Simulation summary

* CH2CHNCH* → CHCHNCH* + H* on the Al-terminated NiAl(100) surface: optB88-vdW//rev-vdW-DF2 (remark: not checked against measurements) reaction energy with each species adsorbed separately -0.33 eV
* O vacancy with added H and Cl near the interface of Si4O5N2 on Si(001), 0.3 Å from interface 1 on the amorphous Si4O5N2 side: HSE06 (remark: one site in one model) spin-only total magnetic moment of the supercell, charge state +2 0.00 μ_B
* cubic Dy2O3, Pd_i defect: r²SCAN d_min(Pd–O), q = +4 2.06 Å, d_min(Pd–O), q = 0 2.00 Å, d_min(Pd–O), q = -2 2.32 Å
* amorphous HfO2 on monolayer WSe2, W atom (bonded to 1 H at 2.05 Å and 5 Se at 2.50 to 2.53 Å; bonded to the added H; 3.1 Å into the monolayer WSe2 from the other interface) at a Se vacancy with added 2 H (charge +2; 1.3 Å into the monolayer WSe2 from the interface) in a stack: HSE06 ΔSCF on HSE06+D3(BJ) geometries (remark: atoms' shifts narrowly missed their lab check; one small model of the interface) W 4f core-level shift vs. the average line in pristine monolayer WSe2 0.73 eV
* hydroxylated α-cristobalite SiO2(101) (single silanols, 4.9 OH/nm²), Cl atom (in Cl3H2NTa; bonded to Ta; accepting an H bond from O; one of 3 alike) of the adsorbed product of the step O-TaCl4* + NH3 → O-TaCl3(NH2)* + HCl (earlier: TaCl5 binds at O-H and loses Cl as HCl), adsorbed at an areal density of 0.61/nm²: PBEsol ΔSCF on r2SCAN+rVV10 geometries (remark: not checked against measurements; the product may have lower forms) Cl 2p3/2 BE shift from the 5-atom average of Cl bonded to Ta in gas-phase TaCl5 -1.36 eV
* W(CO)6 adsorbed on germanium (100)-(2×1) terminated with one H per dimer atom, adsorbed without dissociation, 0.78/nm²: rev-vdW-DF2//r2SCAN+rVV10 (remark: not checked against measurements) adsorption energy (negative if bound) -0.37 eV
* H-Si(110) surface with each top Si atom singly terminated, etch step (*Si)(*SiH)2Si• + CHF3(g) → (*Si)(*SiH)2SiF + CHF2(g) (the dangling bond taking F from CHF3), simulation cell of 1.25 nm²: HSE06-D3(BJ)//r2SCAN+rVV10 (remark: its k-points omit Γ, so the gap may be too wide) position of the slab's lowest empty electronic level after the step and loss of any gaseous product (vacuum level set to zero) -3.18 eV
* bare ZrN(100), ordered monolayer of the thiol C8H18S (R-SH → RS* + ½ H2, R = octyl), 4.77 molecules per nm², 1 per cell: r2SCAN+rVV10 on rev-vdW-DF2 geometries (remark: not checked against measurements) monolayer formation energy per molecule from the uncoated substrate and the vapor (negative values favorable) -2.65 eV, Φ_bare 2.28 eV
* PH3 on the fluorinated α-Al2O3 (1-102) face with 8.2 on-top F and 8.2 bridging F per square nanometre, adsorbed without dissociation, 0.82/nm²: r2SCAN+rVV10 (remark: not checked against measurements; the surface is metastable, as it has a lower form; a bond of the surface opens) adsorption energy (negative if bound) -0.63 eV
* GaAl3P4 (P-43m), Cl on P's site, an ordered alloy, with the pure elements as reservoirs: r2SCAN with HSE06 band edges (remark: not checked against measurements) formation energy (EF = Eg/2) 0.73 eV, favoured charge state with the Fermi energy at the middle of the band gap 2 e
* Mg/Mo co-doped rocksalt GaN with 12.5% Mg and 4.17% Mo on the cation sites, zero pressure, one Ga40Mg6Mo2N48 SQS: PBEsol (remark: the same calculation in r2SCAN+rVV10 missed its lab check) relative energy with respect to the wurtzite phase 594.7 meV per formula unit
* monoclinic HfO2 (P21/c), In_Hf–F_O center, O site in a shell of 3 Hf, mean radius 2.08 Å, charge states +1 and 0 with net moments of 1 μB and 0 μB respectively: HSE06 (remark: such energies were too low in their lab check) vertical photoluminescence energy for electron capture at charge +1 4.12 eV
* amorphous InGaZnO4, O atom (bonded to 2 In and 2 Zn; 3.26 Å from the defect) at an O vacancy with one H 3.5 Å away (charge -1; as H on metal; the missing O was bonded to 3 In and 1 Zn; the metals nearest to the vacant site are Zn at 1.5 Å, Zn at 1.7 Å, Zn at 1.8 Å, Zn at 2.4 Å and Zn at 3.2 Å): LAK on r2SCAN geometries (remark: such values missed their lab check; a learned potential made the glass; metals trap two of the electrons, and in HSE06 such forms are almost never as stable as charge +1; includes a lasting rearrangement of the glass) ¹⁷O C_Q -2.84 MHz
* hydroxylated wz-ZnO(0001) (5.6 μ-OH nm⁻²), surface Zn atom (bonded to 4 O; 1.1 Å below the adsorbate-free surface's top heavy atom) beside the adsorbed product of the step OH* + tBuOH → OtBu* + H2O, adsorbed at an areal density of 0.92/nm²: r2SCAN on r2SCAN+rVV10 geometries (remark: the slab has an unscreened polarization field; the product may have lower forms) Zn Bader charge (ground state) 1.32 e, final-state Bader charge of Zn, including the core-hole charge 1.88 e
* the reaction Ni(CH2CHCH2)2* → Ni(CH2CHCH2)(CH2CHCH)* + H* on Ni/Si-terminated NiSi(010) (axes b < a < c): rev-vdW-DF2 (remark: this method missed its lab check) ETS − EIS, with the adsorbed reactant as initial state 1.05 eV, ETS − E(gas-phase reactant) -2.38 eV
* HfC (Fm-3m), Nb impurity, element-rich limits at μi = μi(pure element) or where a vacancy formation energy reaches zero, other compounds neglected: RPBE on r2SCAN geometries (remark: not checked against measurements) Q_int (equilibrium, Hf-rich, from the most stable site) 11.03 eV, Q_int (equilibrium, C-rich, from the most stable site) 12.15 eV